DFT results

With rev-vdW-DF2, we obtain for an adlayer of CH3O on Ru(10-11) (0.93 nm² cell) (remark: the surface itself rearranges) an electron work function at a surface coverage of 13.0 nm⁻² of 3.77 eV and a mean Bader charge per adsorbate at 13.0 per nm² of -0.46 e. With RPBE, we obtain for W self-diffusion in bulk bcc W (remark: the same calculation in r2SCAN missed its lab check) a Q (formation + migration) of 4.87 eV. With HSE06 ΔSCF on r2SCAN+rVV10 geometries, we obtain for a surface Zr atom (bonded to 7 O, and to O of the adsorbate; 1.5 Å below the adsorbate-free surface's top heavy atom) beside reacted H2O2 (split into HO2 (on Zr) and H (on O)) on bare (1̄11) surface of monoclinic ZrO₂ (adsorbed at a surface density of 0.75 × 10¹⁴ per cm²) (remark: its lab check passed, but had no case like this; its calibration, in a metal, may not carry over; other products may be lower; less sure for a transition metal in a compound) a binding energy Eb of the zirconium 3d5/2 level with respect to the vacuum level of the surface without adsorbates (calibrated to one measured line) of 186.91 eV. Calculations on the reaction H(surface) + 1/2 Br2(g) → Br(surface) + 1/2 H2(g) on Si(111) with one H on every top Si atom after H→Br exchange of 2.6 per nm² (1.15 nm² slab cell) with rev-vdW-DF2//r2SCAN+rVV10 (remark: r2SCAN+rVV10 missed its lab check on metals) yield a mean reaction energy between zero coverage and this coverage of -1.40 eV. With DD-RSH-CAM, we obtain for an interstitial Cl atom (Clᵢ) in 2H-molybdenum disulfide (P6₃/mmc, no. 194) (remark: a lower state may be missing; this method missed its lab check) a (+/-) CTL above the VBM of 0.49 eV and a (+/-) CTL below the CBM of 0.98 eV. With r2SCAN on r2SCAN+rVV10 geometries, we obtain for one Xe atom in a-SiO₂ with a low mass density (at the minimum-energy site of one simulation cell, centre 3.72 Å from the closest atom of the guest-free glass, closest contact Xe···O = 3.74 Å) (remark: not checked against measurements; the glass is a bond-switching model) a solution energy E_sol (gas-phase reference, negative = bound) of -0.10 eV. Calculations on Al₂NiSc (Cmcm, no. 63) (axes a < c < b) with DFT-r2SCAN yield a cell parameter a of 3.992 angstrom, a b-axis lattice constant of 9.497 angstrom and a unit-cell parameter c of 6.656 angstrom. Calculations on the reaction Ir(EtCp)(cod)* → Ir(cyclo[C(CHCH3)CHCHCHCH])(cod)* + H* on Ir(111) precovered with 7.4 O per nm² (1.61 nm² cell, cod: 1,5-cyclooctadiene) with harmonic transition-state theory on optB88-vdW//rev-vdW-DF2 (remark: the same calculation in rev-vdW-DF2 missed its lab check on clean surfaces' barriers; includes a transfer of charge that depends on the cell, and is probably overstated; may be too fast, as any rise to the separated fragments isn't counted) yield a 200 °C forward rate constant, log10(k/s⁻¹) of 0.0, a 300 °C forward rate constant, log10(k/s⁻¹) of 2.2 and a 400 °C forward rate constant, log10(k/s⁻¹) of 3.8.